DFT results

| compound | system | theory | remark | E<sub>ads</sub> of the unreacted molecule (negative = bound) [eV] | E<sub>rxn</sub> (separated products vs. separated reactants) [eV] | reaction energy from separated reactants to adsorbed products, before desorption [eV] |
|---|---|---|---|---|---|---|
| α-cristobalite SiO2(101) with 4.9 single silanols per nm² | reaction O-Sb(OEt)2* + Se(SiMe3)2 → O-Sb(OEt)(Se(SiMe3))* + SiMe3(OEt) (ligand swap with a co-reactant; following O-H* + Sb(OEt)3 → O-Sb(OEt)2* + EtOH; the grafted Sb is bonded to one O of the surface), 1.63 nm² cell | ωB97M-V//r²SCAN+rVV10 | not checked against measurements | -0.82 | -0.74 | -0.59 |